Calculated properties

Formula, Space group, System, lab value, Functional, Remark, Result
monoclinic TiGeSi, "C2/c, monoclinic", -, -, DFT (LDA), -, electronic density of states near the Fermi level (within about 0.2 eV) 0.366 states/eV per atom
monoclinic Sr₂Pd₂In, "C2/c, monoclinic", "Ag substituting for Pd, dopant: Ag, 25%", -, PBE+SOC, -, electronic density of states near the Fermi level (within about 0.4 eV) 0.529 states/eV per atom
orthorhombic Ba₃ZrTiSnO₉, "Amm2, orthorhombic", -, -, DFT (r2SCAN), doubtful: it includes the strain energy of another functional's geometry, Ba₃Ti₂SnO₉–Ba₃Zr₂SnO₉ mixing energy (Cmmm endmembers as reference) 2.899 meV atom⁻¹
cubic LaFe₄P₁₂, "Im-3, cubic", "Mn substituting for Fe, dopant: Mn, 25%", -, DFT-PBEsol, -, electronic density of states near the Fermi level (within about 0.4 eV) 0.359 states/eV per atom; spin polarization near the Fermi level -56.41 %; total magnetization of the cell 1.874 μ_B; largest atomic spin magnetic moment 1.770 μ_B
orthorhombic HfTiN (010) surface, "Cmmm, orthorhombic", film 11.2 angstroms in thickness, -, RPBE, -, WF 3.42 eV
monoclinic HfTi₂NbN₄ (010) surface, "C2/m, monoclinic", film 4.6 angstroms in thickness, -, r2SCAN+SOC, doubtful: it includes the strain energy of another functional's geometry, γ_surf 2.92 J/m²
Ge2Si3C5, P3m1, -, -, DFT-PBE, -, cell parameter a 3.165 Å; cell parameter along the c axis 12.96 Å
orthorhombic MgScB₄, "Pmmm, orthorhombic", "Li substituting for Mg, 1 in every 4 substituted", -, DFT-PBEsol, -, substitution energy E_sub 0.38 eV
FeB-type titanium monosilicide, -, "Ge substituting for Si, dopant: Ge, 12.5%", -, DFT-PBE, -, electronic density of states near the Fermi level (within about 0.4 eV) 0.406 states/eV per atom
monoclinic YSc₂Al₃N₆, "Cm, monoclinic", -, -, SCAN, doubtful: it includes the strain energy of another functional's geometry, YSc₅N₆–YAl₅N₆ mixing energy (C2/m endmembers as reference) 104.0 meV atom⁻¹
InGa2PAs2, P3m1, "Se substituting for As (next to 1 Ga and 3 In), 25% Se", -, DFT-PBEsol, doubtful, total magnetization of the cell 0.205 μ_B; largest atomic spin magnetic moment 0.030 μ_B
Hf2TeSe3, P-3m1, "Nb substituting for Hf (next to 4 Se and 2 Te), 25% Nb", -, rev-vdW-DF2, -, electronic density of states near the Fermi level (within about 0.4 eV) 0.337 states/eV per atom
D019 Ti₃In (0001) surface, "P6₃/mmc, hexagonal", film 4.7 angstroms in thickness, -, DFT-PBE, doubtful: it includes the strain energy of another functional's geometry, γ_surf 1.59 J/m²
Bi3SbS2TeSe3, Cm, "sheet, 2 layers", -, rev-vdW-DF2, doubtful, ionization potential (IP) 6.05 eV
galena (PbS), Fm-3m, "(001) surface, 5.9 Å film", PbS (Fm-3m): ionisation energy 5 eV (photoemission threshold), DFT-PBEsol, -, ionization potential (IP) 4.43 eV
trigonal ordered Cd₀.₅Zn₀.₅O, "P3m1, trigonal", "F substituting for O (next to 4 Zn), 1 in every 16 substituted", -, DFT (r2SCAN), -, substitution energy E_sub -0.86 eV